DFT-LDA run on NaH4BO4 (space group P2_1/c), at 1 GPa finished: calculated min. direct gap = 4.977 eV
HSE06@PBE run on Na3BN2 (space group P2_1/c), biaxially strained by +0.8% in the (100) plane finished: calculated min. direct gap = 2.999 eV